| compound | symmetry | system | functional | remark | result |
|---|---|---|---|---|---|
| a-Si3N4 with 4.3 NH2/nm² and 4.3 NH/nm² | - | tricarbonyl(trimethylenemethane)ruthenium adsorbed on a full inhibitor layer of pivalic acid (bound by tBuCOOH + NH2* → C5H9O2* + NH3; 3.4 per nm²), less one molecule per cell,, 1.16 nm² supercell | transition-state theory on ωB97M-V//r²SCAN+rVV10 | not checked against measurements; one patch of a glass that a learned potential made; the slab has a lower form; with estimated vibrations | Arrhenius parameter E_a of molecular desorption at 250 °C 0.71 eV; log10 of the molecular desorption rate constant in s⁻¹ at 150 °C 9.1; log10 of the molecular desorption rate constant in s⁻¹ at 250 °C 10.8; log10 of the molecular desorption rate constant in s⁻¹ at 350 °C 11.8 |
| F2 on α-cristobalite SiO2(101) with 4.9 single silanols per nm² | - | molecularly adsorbed at 0.61 per nm² | HSE06-D3//r²SCAN+rVV10 | the same calculation in r2SCAN+rVV10 missed its lab check; at best metastable, as a reacted form is lower in r2SCAN+rVV10 | E_ad (negative values indicate attraction to the surface) -0.07 eV |
| CH3N(CH2)CH3 adsorbed on the Al/Ni-terminated NiAl(110) surface | - | - | r²SCAN+rVV10//rev-vdW-DF2 | the same calculation in rev-vdW-DF2 missed its lab check | energy of formation from CH4(g), NH3(g) and H2(g) 2.63 eV |
| surface-fluorinated (-111)-oriented monoclinic HfO2 (fluorine areal density 18.3 nm⁻²) | - | O atom (bonded to C, and to Hf of the surface) of intact adsorbed Mo(CO)6, 0.76 nm⁻² coverage | r²SCAN ΔSCF on r²SCAN+rVV10 geometries | not checked against measurements; the surface is metastable, as it has a lower form; a bond of the surface opens | core-level O 1s binding-energy shift (relative to O bonded to C in gaseous hexacarbonylmolybdenum) -0.04 eV; initial-state part of the O 1s shift (relative to O bonded to C in gaseous hexacarbonylmolybdenum) 1.05 eV; final-state (screening) part of the O 1s shift (relative to O bonded to C in gaseous hexacarbonylmolybdenum) -1.09 eV |
| otherwise H-covered 3C-SiC(001)-2×1 | - | band of the bend of SiH bonded to two C and Si (the lower in wavenumber of 2 such; one mode per cell) at the reacting site after the step C2H2(g) → C2H2* (at the two atoms of one dimer (bare Si and bare Si)), cell area 1.5 nm² | r²SCAN+rVV10 | not checked against measurements; the product may have lower forms; less sure, as it couples to atoms that were held | I_IR per cell (E ⊥ surface) 0.2 km/mol |
| N2H4 adsorbed on Ge(100)-(2×1), with one H on each dimer atom | - | coverage 0.78 per nm², intact | r²SCAN+rVV10 | not checked against measurements | E_ad (negative values indicate attraction to the surface) -0.33 eV |
| bond cleavage in Mo(NH2)(CO)4* yielding Mo(NH)(CO)4* and H* on the Mo/N-terminated (001) facet of β-phase Mo2N | - | - | harmonic transition-state theory on r²SCAN+rVV10//rev-vdW-DF2 | the same calculation in rev-vdW-DF2 missed its lab check on barriers; only an estimate, as no saddle converged | log10 k_f(200 °C) in s⁻¹ 3.4; log10 k_f(300 °C) in s⁻¹ 5.3; log10 k_f(400 °C) in s⁻¹ 6.7; log10 of the backward rate constant in site⁻¹ s⁻¹ at 300 °C and unit coverages 3.3 |
| a-InGaZnO4 (6.9 OH/nm²) | - | O atom (in C5HF6O2; bonded to C, and to Ga of the surface; one of 2 alike) of reacted hexafluoroacetylacetone (enol) (split into C5HF6O2 (on Ga) and H (on O)), 0.86 nm⁻² coverage | r²SCAN ΔSCF on r²SCAN+rVV10 geometries | not checked against measurements; one small patch, and a learned potential made the glass; the surface is metastable, as it has a lower form; other products may be lower | core-level O 1s binding-energy shift (relative to O bonded to C in gaseous Hhfac) -1.70 eV; initial-state part of the O 1s shift (relative to O bonded to C in gaseous Hhfac) -0.38 eV; final-state (screening) part of the O 1s shift (relative to O bonded to C in gaseous Hhfac) -1.32 eV |
| α-Al2O3 | - | point defect Au_i, total magnetic moment 1 μB for q = +2 and 0 μB for q = +1 | HSE06 hybrid DFT | the same atoms are lower as another defect; it has rearranged away from the named sites | charge-state transition level (+2/+1) referenced to the VBM 2.88 eV; charge-state transition level (+2/+1) under the CBM 5.24 eV |
| Cu | Fm-3m | freestanding 1.24 nm (111) film, slab of 6 atomic layers, ordered N adlayer (9 atoms/nm²) on the top surface | PBEsol on rescaled r²SCAN geometries | not checked against measurements | surface binding energy per adsorbed N atom with respect to ½ N2 (negative if favourable, not ZPE-corrected) 1.76 eV |
| gas-phase reaction SiF3(NHEt) → SiF3(NH2) + C2H4 | - | - | PBE0-D3(BJ) | not checked against measurements | ΔrH(298 K) 80.6 kJ mol⁻¹; reaction entropy at 298 K and 1 bar 156 J/(mol K) |
| clean (0001) surface of cobalt | - | Mo atom (in F5Mo; bonded to 5 F, and to Co of the surface) of the adsorbed product of the step MoF6 → MoF5* + F*, 1.19 nm⁻² coverage | r²SCAN+rVV10 | the product may have lower forms | minimum bond distance r_min(Mo–F) 1.86 Å; maximum Mo–F bond length 2.12 Å; distance from adsorbate Mo to the bonded surface Co atom 2.39 Å; Δz above the uppermost heavy atom of the adsorbate-free surface 2.1 Å |
| O(ads) on Rh(111) with an existing CO coverage of 6.0 nm⁻² | - | surface cell area 1.01 nm² | RPBE//rev-vdW-DF2 | the same calculation in rev-vdW-DF2 missed its lab check on clean surfaces | energy of formation from H2O(g) and H2(g) 0.96 eV; coverage-induced change in adsorption energy from the clean surface (positive if weaker) 0.35 eV |
| amorphous oxide with a metal composition of In:Ga:Zn = 1:1:2 | - | O atom (bonded to 1 In and 2 Ga; 2.85 Å from the defect) at interstitial H (charge +1; as a hydroxyl; nearest metals Ga at 2.3 Å, Zn at 2.4 Å, Ga at 2.7 Å, Zn at 2.9 Å and Ga at 3.6 Å) | HSE06 on r²SCAN geometries | such values missed their lab check; a learned potential made the glass | ¹⁷O NMR quadrupolar coupling parameter C_Q 6.17 MHz |
| solid Ga(py)Cl2H | - | crystal of discrete molecules packed in P-1, 4 f.u. in the primitive cell | rev-vdW-DF2 | - | mean Ga-Cl bond length 2.216 Å; mean Ga-N bond length 2.014 Å; min. intermol. Cl-H dist. 2.70 Å; shortest intermolecular carbon–carbon contact distance 3.36 Å; min. intermol. Cl-C dist. 3.41 Å; shortest intermolecular gallium–gallium contact distance 4.05 Å |
| the gas-phase addition MoO2I2 + Si2H6 → MoO(SiH3O)(SiH3)I2 | - | - | transition-state theory with Eckart tunneling on PBE0-D3(BJ)//ωB97X-D3(BJ) | not checked against measurements; may be far slower at low pressure | log10 of the bimolecular rate constant in cm³/(molecule·s) at 100 °C (high-pressure limit) -31.9; log10 of the bimolecular rate constant in cm³/(molecule·s) at 200 °C (high-pressure limit) -28.3; log10 of the bimolecular rate constant in cm³/(molecule·s) at 300 °C (high-pressure limit) -25.9; log10 of the bimolecular rate constant in cm³/(molecule·s) at 400 °C (high-pressure limit) -24.3 |